polar orthorhombic (Pca21) HfO2 with Ba on 3.12% of the cation sites and Mo on 3.12% of the cation sites, stress-free, one quasi-random Hf30BaMoO64 cell, single domain, axis 1 the long one and 3 along the polarization as counted from fluorite
functional: LDA
remark: not checked against measurements; functionals disagree widely
d$_{33}$,f of a substrate-clamped film along the c axis: -4.76 pm/V